compound; space group; case; theory; volume [A^3/atom]
Ga5InN6; R3; -; DFT (r2SCAN); 12.0
WMoO6; P4/mmm; at 10 GPa; DFT (PBE); 13.5